- Ta5NbSb2 in P-4m2, no. 115, -2% equibiaxial strain in (001): r²SCAN lattice parameter along the a axis 5.175 Å, unit-cell edge length c 5.331 Å, theoretical density 14.44 g/cc, avg. NN distance rNN 2.679 Å, shortest Sb nearest-neighbour distance 2.895 Å, longest Sb bond length in the first coordination shell 2.962 Å
- ZnLa4HgSe8 in I-4, no. 82: PBE theoretical density 5.322 g/cc, avg. NN distance rNN 2.734 Å, lattice parameter along the a axis 9.991 Å, unit-cell edge length c 9.086 Å, average of the 8 shortest interatomic distances from the Zn site 3.130 Å